{"compound": "SiTe3Y", "space_group": "No. 148", "method": "r²SCAN+rVV10", "density [g/cc]": 5.01, "cohesive energy of the solid [eV atom⁻¹]": 4.24}